DFT results

[hybrid DFT (HSE06)] K3Cu3Ta2S8 (C2/c): calculated band gap = 3.20 eV
[hybrid DFT (HSE06)] NaMnPaSe4 (Imma): calculated band gap = 2.01 eV